ReMoSi in P-62m | TPSS | density of states within about 0.2 eV of the Fermi level 0.523 states/eV per atom
L21 AlRh2Mn | r2SCAN | density of states within about 0.2 eV of the Fermi level 0.588 states/eV per atom | mean Fermi velocity 3.131 10⁵ m/s | spin polarisation near the Fermi level 61.57 % | largest spin moment on one atom 3.836 μB
Mn7Pd in Fm-3m, (001) in-plane biaxial strain of -2% | r2SCAN | density of states within about 0.2 eV of the Fermi level 0.765 states/eV per atom | spin polarisation near the Fermi level -56.91 % | largest spin moment on one atom 3.854 μB
Al7Ni in C2/m | AM05 | density of states within about 0.2 eV of the Fermi level 0.379 states/eV per atom
Ta2PtPd in Cmmm, +1% biaxial strain in the (001) plane | r2SCAN | density of states within about 0.2 eV of the Fermi level 0.602 states/eV per atom | mean Fermi velocity 5.670 10⁵ m/s | mean in-plane stress, positive in tension 4.899 GPa
Zn3Au2Y in P6/mmm | PBEsol | density of states within about 0.2 eV of the Fermi level 0.410 states/eV per atom | shear modulus (Hill average) 48.66 GPa | Young's modulus (Hill average) 128.1 GPa | elastic constant C11 177.8 GPa | elastic constant C12 83.48 GPa | elastic constant C13 77.14 GPa
NbZrHfTe6 in P3m1, (0001) in-plane biaxial strain of -1.6% | r2SCAN+rVV10 | density of states within about 0.2 eV of the Fermi level 0.431 states/eV per atom | energy relative to the unstrained cell 4.655 meV/atom | mean in-plane stress, positive in tension -1.510 GPa
In6Ti in Fm-3m | PBEsol | density of states within about 0.2 eV of the Fermi level 0.626 states/eV per atom